{"compound": "tin ditelluride", "space_group": "P21/c, monoclinic", "method": "r2SCAN+D3(BJ)", "lowest Γ-point phonon frequency excluding acoustic modes (imaginary reported as negative) [cm⁻¹]": 24.75}
{"compound": "YV2Ga2", "space_group": "I4/mmm, tetragonal", "method": "PBEsol", "lowest Γ-point phonon frequency excluding acoustic modes (imaginary reported as negative) [cm⁻¹]": 139.6}
{"compound": "Zr3SiO8", "space_group": "I-42m", "method": "mTASK", "theoretical smallest direct gap [eV]": 5.666}
{"compound": "Pb3SnSe2S2", "space_group": "C2/m, monoclinic", "method": "PBEsol", "ΔHf [eV/atom]": -0.52}
{"compound": "InSb3SeTe5", "space_group": "Pm, monoclinic", "method": "r2SCAN+D4+SOC", "ΔHf [eV/atom]": -0.22}
{"compound": "In2Ga3AsSb4", "space_group": "Imm2", "method": "r2SCAN", "lattice parameter along the a axis [Å]": 4.383, "length of lattice vector b [Å]": 4.395, "unit-cell edge length c [Å]": 31.15, "mass density [g/cm3]": 5.539, "average nearest-neighbor distance ⟨dNN⟩ [Å]": 2.654}
{"compound": "Cs2K2Mg4SbP3", "space_group": "I4mm, tetragonal", "method": "HSE06", "theoretical bandgap energy [eV]": 1.85}
{"compound": "Sr2PN", "space_group": "Cm", "method": "r2SCAN", "atomic volume [Å3/atom]": 26.8}
{"compound": "Ti2Cr", "space_group": "Cmcm, orthorhombic", "system": "-1.5% (001) biaxial strain", "method": "r2SCAN", "electronic density of states near the Fermi level (within about 0.2 eV) [states/eV per atom]": 1.220, "elastic strain energy [meV atom⁻¹]": 4.398, "⟨σ∥⟩ (tension positive) [GPa]": -3.409}
{"compound": "PtCu2", "space_group": "Cmcm", "method": "r2SCAN", "atomic volume [Å3/atom]": 12.9}
{"compound": "Ga2AlP2As", "space_group": "I-4m2, tetragonal", "system": "-2.25% biaxial strain parallel to (001), zero out-of-plane strain", "method": "LDA", "theoretical smallest direct gap [eV]": 1.530}
{"compound": "SnGe2Sb2Te6", "space_group": "R3m, rhombohedral", "method": "LDA", "remark": "doubtful: it includes the strain energy of another functional's geometry", "ΔHf [eV/atom]": -0.10}
{"compound": "ordered Sn0.25Si0.25Ge0.5", "space_group": "R3m, rhombohedral", "system": "-1.5% (0001) biaxial strain", "method": "PBEsol", "electronic density of states near the Fermi level (within about 0.2 eV) [states/eV per atom]": 0.073, "elastic strain energy [meV atom⁻¹]": 5.196, "⟨σ∥⟩ (tension positive) [GPa]": -2.174}
{"compound": "Cu6BSn2", "space_group": "Fm-3m", "method": "r2SCAN", "theoretical bandgap energy [eV]": 0.00}
{"compound": "ZnAlPSe", "space_group": "R3m, rhombohedral", "system": "+1.6% (0001) biaxial strain", "method": "PBEsol on HSE06 bands+SOC", "spherically averaged electron mobility μn (300 K) [cm² V⁻¹ s⁻¹]": 174.0, "electron mobility at room temperature averaged over directions in the strained plane [cm² V⁻¹ s⁻¹]": 187.2, "cross-plane electron mobility (normal to the strained plane, 300 K) [cm² V⁻¹ s⁻¹]": 147.6, "one-third of the trace of the hole mobility tensor at room temperature [cm² V⁻¹ s⁻¹]": 96.51, "average hole drift mobility in the plane of strain at room temperature [cm² V⁻¹ s⁻¹]": 45.07, "out-of-plane hole mobility at room temperature (normal to the strain plane) [cm² V⁻¹ s⁻¹]": 199.4}
{"compound": "PbCd4Se5", "space_group": "Imm2, orthorhombic", "method": "LMBJ", "electron effective mass m* [m_0]": 0.59}